Simulation summary

formula  space group  method  computed band gap [eV]
Na3Mn2PuSe6  C2/m  DFT-HSE06  0.00